Computed values

At the rev-vdW-DF2//r2SCAN+rVV10 level, MoCl5 adsorbed on a full inhibitor layer of (dimethylamino)trimethylsilane (bound by SiMe3(NMe2) + H* → SiC3H9* + C2H7N; 0.7 per nm²) on methylated amorphous SiO2 with 2.8 Si-CH3/nm² and 1.4 OH/nm² (model of SiOCH) (1.45 nm² surface unit cell) (remark: not checked against measurements; one patch of a glass that a learned potential made; the slab may have a lower form) shows a molecular adsorption energy (negative if bound) of -0.48 eV.
At the DFT-r2SCAN level, an O atom (bonded to 1 In and 2 Ga at 1.87 to 2.05 Å) in low-density amorphous structure of InGaZnO4 at 4.75 grams per cubic centimetre (defect-free, melt-quenched sample 6) (remark: such values missed their lab check; a learned potential made the glass) shows a quadrupole coupling C_Q of ¹⁷O of 6.75 MHz and a field-gradient asymmetry η of 0.03.
According to r2SCAN+rVV10, BMe3 adsorbed on bare CoSi2(111), ending in a Si-Co-Si trilayer (molecularly adsorbed at 0.91 per nm²) has a deformation energy of the surface of 0.00 eV, a deformation energy of the adsorbate of 0.01 eV, an interaction energy of the deformed adsorbate and surface of -0.40 eV and a nonlocal dispersion term of the adsorption energy of -0.28 eV.
At the harmonic transition-state theory on RPBE//rev-vdW-DF2 level, Mo(PF2)_ads → Mo_ads + PF2_ads on molybdenum (110) (remark: the saddle has no imaginary mode on a rigid slab) shows a log10 of the forward rate constant in s⁻¹ (200 °C) of 10.0, a log10 of the forward rate constant in s⁻¹ (300 °C) of 10.4, a log10 of the forward rate constant in s⁻¹ (400 °C) of 10.6 and a log10 of the backward rate constant in s⁻¹ (300 °C, per site at unit coverages) of 9.6.
At the ωB97M-V/SMD//B3LYP-D4 with no outer waters and a literature proton hydration energy level, the aqueous equilibrium [CeF(H2O)7]³⁺ ⇌ [CeF(OH)(H2O)6]²⁺ + H⁺ (remark: this method missed its lab check; the method's mean absolute error on like measurements is 4.1 log units) shows a pKa at 25 °C of -7.0 and a standard Gibbs energy of reaction at 25 °C of -40.2 kJ/mol.
At the LAK on r2SCAN geometries level, an O atom (bonded to 1 In, 2 Ga and 1 Zn; 3.00 Å from the defect) at interstitial H (charge -1; as H on metal; nearest metals Ga at 1.6 Å, Ga at 2.4 Å, Zn at 2.4 Å, Zn at 2.9 Å and In at 3.2 Å) in a-In–Ga–Zn–O with cation ratio In:Ga:Zn = 5:1:6 (remark: such values missed their lab check; a learned potential made the glass; usually not the lowest form at this charge) shows a quadrupole coupling C_Q of ¹⁷O of 2.50 MHz.
According to PBEsol on r2SCAN geometries, the I3 stacking fault, also called T2, on the (0001) plane in GaN in #186 has a step in an electron's potential energy across the fault (going towards the cation face) of -0.174 eV.
According to a collision-limit estimate on CCSD(T)//PBE0-D3(BJ), the gas-phase reaction HfMe4 → HfMe3 + Me (remark: not checked against measurements) has a log10 of an upper bound on the high-pressure rate constant in s⁻¹ (200 °C) of -19.0, a log10 of an upper bound on the high-pressure rate constant in s⁻¹ (300 °C) of -12.5 and a log10 of an upper bound on the high-pressure rate constant in s⁻¹ (400 °C) of -7.8.